With DFT-r2SCAN, we obtain for LiMgLa2Ru2Si4 (C222) (-1.5% biaxial strain in the (001) plane) a density of states within about 0.2 eV of the Fermi level of 0.673 states/eV per atom, an energy relative to the unstrained cell of 4.849 meV/atom and a mean in-plane stress, positive in tension of -2.862 GPa.
With PET-MAD-S 1.6+D3(BJ) (machine-learned potential), we obtain for Cu3 Fr1 S2 (#164) (remark: doubtful: it relaxed to a cell whose proportions differ from the given one's by over 8%) an energy of formation of -0.55 eV/atom.
Calculations on Ge1 Sc5 Te4 (#87) with PET-MAD-S 1.6 (machine-learned potential) yield a bulk modulus of 63 GPa.
Calculations on La1 N2 O1 Ta1 (#69) (ε_biax = -1.5% in the (001) plane) with DFT-r2SCAN yield a hole mass (harmonic mean over directions) of 0.317 m_e, an energy relative to the unstrained cell of 8.505 meV/atom and a mean in-plane stress, positive in tension of -6.797 GPa.
Calculations on Ag4 In3 Sn3 (#156) with DFT-r2SCAN (remark: doubtful) yield a lattice constant c of 13.55 Å.
Calculations on Al3 Ga1 P4 S12 Se4 (#1) with DFT-PBEsol yield a volume of 22.9 Å³/atom.
Calculations on Ba2CoPO6 (Fm-3m) with DFT-r2SCAN yield a spin polarisation near the Fermi level of -100 % and a largest spin moment on one atom of 2.862 μB.
With PET-OMat-S (machine-learned potential), we obtain for La2Zn2SiGe (P-6m2) a bulk modulus of 73 GPa.
Calculations on C10H24Cu2N4O8 (#2) (pressurized to 2 GPa) with DFT (LDA) (remark: not the ground state; doubtful) yield a mean electron mass of 2.30 m_e.
Calculations on Cd1 Ir1 O5 Sr2 (#71) with DFT-PBEsol yield an energy of formation of -1.66 eV/atom.
With r²SCAN+D3(BJ), we obtain for Se5 V1 (#63) (treated as non-magnetic) an energy relative to the ferromagnetic start of 389.3 meV per V atom.
Calculations on N4 Nb1 Ti1 V2 (#123) (ε_biax = +2% in the (110) plane) with DFT-PBEsol yield a volume of 9.5 Å³/atom.